Q: What does r2SCAN+rVV10 give for the (100) surface plane of Li2MgTiO4 (No. 119)?
A: The ionization energy is 5.98 eV.

Q: What does an optimally tuned hybrid with spin-orbit coupling give for Ag2WSe4 (I-42m)?
A: The computed band gap is 1.88 eV.

Task: estimate the r2SCAN+rVV10 result for ScVTe2O8 (No. 14).
Answer: energy of formation -2.16 eV/atom

Task: estimate the Boltzmann equation in the hybrid HSE06 result for ordered ZnSn0.5Si0.5P2 (No. 82) (temperature: 300).
Answer: mean lattice thermal conductivity at 300 K by the Boltzmann equation in HSE06 27.36 W/(m K), lattice thermal conductivity in its worst direction at 300 K by the Boltzmann equation in HSE06 25.61 W/(m K), ratio of the best direction's lattice thermal conductivity to the worst's at 300 K by the Boltzmann equation in HSE06 1.10, mean width of the phonons, as a share of their frequency, at 300 K by the Boltzmann equation in HSE06 0.80 % and share of the lattice thermal conductivity that is tunnelling between modes at 300 K by the Boltzmann equation in HSE06 0.27 %

Task: estimate the r2SCAN result for the (001) surface plane of orthorhombic CaTiO3 (No. 62).
Answer: surface energy 1.13 J/m2

Q: What does Boltzmann equation in PBEsol give for GeS2 (No. 43) (temperature: 300)?
A: The mean lattice thermal conductivity at 300 K by the Boltzmann equation in PBEsol is 0.56 W/(m K), the lattice thermal conductivity in its worst direction at 300 K by the Boltzmann equation in PBEsol is 0.40 W/(m K), the ratio of the best direction's lattice thermal conductivity to the worst's at 300 K by the Boltzmann equation in PBEsol is 1.67, the mean width of the phonons, as a share of their frequency, at 300 K by the Boltzmann equation in PBEsol is 6.20 % and the share of the lattice thermal conductivity that is tunnelling between modes at 300 K by the Boltzmann equation in PBEsol is 39.00 %.

Q: What does r2SCANh give for LiNbO3-type ZnSnO3?
A: The computed least direct gap is 3.00 eV, the computed band gap with spin-orbit coupling is 2.99 eV, the density is 6.93 g/cm³ and the energy above competing phases is 32 meV/atom.
Experiment gives it a band gap of 3.4 eV.

Task: estimate the r2SCAN result for LaRhGa6 (No. 123).
Answer: net moment 0.00 μB/atom

Q: What does r2SCAN+rVV10 give for ordered Mg0.5Zn0.5S (No. 33)?
A: The density is 3.06 g/cm³, the energy above competing phases is 37 meV/atom and the cohesive energy is 3.70 eV/atom.

Task: estimate the anisotropic Eliashberg theory in PBEsol result for Nb8Ru (No. 139).
Answer: superconducting temperature by anisotropic Eliashberg theory 3.2 K